Computed values

| crystal | symmetry | case | functional | result |
|---|---|---|---|---|
| Ba1 Co2 N2 | #140 | - | WC | N(E) within ~0.2 eV of E$_{F}$ 0.205 states/eV per atom |
| In7GaP7As | Pm | - | HSE06 | calculated width of the largest electronic gap close to E$_{F}$ 1.268 eV; calculated highest occupied to lowest unoccupied eigenvalue gap 1.268 eV |
| Al4 N4 Na1 Ti7 | #39 | two widely spaced dopants | PET-OMAD-S (machine-learned potential) | pairwise interaction energy ΔE$_{int}$ (positive = repulsive) -0.053 eV |
| Fe2 In1 Y2 | #10 | - | HSE06 | calculated E$_{gap}$ 0.00 eV |